Calculated properties

monoclinic MgZnO2 in C2/m by DFT-LDA (remark: doubtful: it includes the strain energy of another functional's geometry) => formation energy per atom -2.3 eV/atom
rhombohedral AgCu2Al in R-3m by PW91 (remark: doubtful: it includes the strain energy of another functional's geometry) => formation energy per atom -0.1 eV/atom
w-AlN by DFT-LDA => formation energy per atom -1.8 eV/atom [observed: formation enthalpy = -318 kJ/mol, or -1.648 eV/atom (298.15 K)]
trigonal HfSSe in P3m1 by rev-vdW-DF2 => formation energy per atom -1.6 eV/atom
CuSO4 in F-43m by SevenNet-l3i5 (machine-learned potential) => formation energy per atom -1.0 eV/atom [observed: CuSO4 (chalcocyanite, Pnma): formation enthalpy = -771.4 kJ/mol, or -1.333 eV/atom (298.15 K)]
rock-salt VC by DFT-LDA => formation energy per atom -0.5 eV/atom [observed: formation enthalpy = -102.6 kJ/mol, or -0.5317 eV/atom (NaCl type)]
tetragonal Sr2ZrTiO6 in P4mm by GGA-PBEsol => formation energy per atom -3.3 eV/atom
cubic BaCd4La in F-43m by r²SCAN (remark: doubtful: it includes the strain energy of another functional's geometry) => formation energy per atom -0.3 eV/atom
monoclinic ReMo3O12 in Pm by GGA-PBE (remark: doubtful: it includes the strain energy of another functional's geometry) => formation energy per atom -1.8 eV/atom
K2YTe2F in Cmmm by MS2 (remark: doubtful: it includes the strain energy of another functional's geometry) => formation energy per atom -1.7 eV/atom
rhombohedral La4Hf3O12 in R-3 by GGA-PBE => formation energy per atom -3.5 eV/atom
orthorhombic ScTiN2 in Pmmn by GGA-PBE => formation energy per atom -1.8 eV/atom
tetragonal Ga5N2P2As in I-4m2 by MACE-MPA-0 (machine-learned potential) => formation energy per atom -0.2 eV/atom
monoclinic Ni5Ge2Si3 in C2/m by MACE-MPA-0 (machine-learned potential) => formation energy per atom -0.3 eV/atom
HfTiC2 in Cm by GGA-PBE => formation energy per atom -0.9 eV/atom
ScIn2GaO6 in R3 by GGA-PBEsol => formation energy per atom -2.2 eV/atom